{"compound": "thermal atomic layer deposition of TiSi₂ from Ti[CH₃CH(CH₃)O]4 and then Si₃H₈ on the silicon-terminated C54-TiSi₂(111) surface", "system": "doses: 10 Pa for 2 s then 100 Pa for 10 s, with 5 s purges", "method": "a mean-field microkinetic model on r2SCAN+rVV10//rev-vdW-DF2 (worse than guessing on published processes)", "remark": "this model missed its lab check; the model has no sink for the precursor's carbon, so any that stays limits growth; saturation is unsure, as dense layers rebuild the surface; no growth of TiSi2, with solid SiC favoured; that may be false, as this functional puts deposition too far uphill; not yet steady", "net areal density of Si atoms added per cycle at 100 °C [atoms/nm²]": 0.0066, "net areal density of Ti atoms added per cycle at 100 °C [atoms/nm²]": 0.00}
{"compound": "thermal ALD, film: TaSi₂, starting surface: TaSi₂(101̄2), Si-terminated, pulse sequence: TaBr₅, SiH₃Cl", "system": "doses: 10 Pa for 2 s then 100 Pa for 10 s, with 5 s purges", "method": "a mean-field microkinetic model on r2SCAN+rVV10//rev-vdW-DF2 (worse than guessing on published processes)", "remark": "this model missed its lab check; some by-products' volatility is assumed; saturation is unsure, as dense layers rebuild the surface; self-limited growth; the amount may depend on the film's assumed reach", "net areal density of Si atoms added per cycle at 400 °C [atoms/nm²]": 1.2, "net areal density of Ta atoms added per cycle at 400 °C [atoms/nm²]": 0.61}
{"compound": "thermal ALD, film: WSi₂, starting surface: tetragonal WSi₂(112), Si-terminated, pulse sequence: WCl₅, SiHCl₃, H₂", "system": "doses: 10 Pa for 2 s then 100 Pa for 10 s then 100 Pa for 10 s, with 5 s purges", "method": "a mean-field microkinetic model on rev-vdW-DF2 (worse than guessing on published processes)", "remark": "this model missed its lab check; some by-products' volatility is assumed; saturation is unsure, as dense layers rebuild the surface; etching; that may be false, as this functional puts deposition too far uphill", "net areal density of Si atoms added per cycle at 400 °C [atoms/nm²]": -0.47, "net areal density of W atoms added per cycle at 400 °C [atoms/nm²]": -0.23}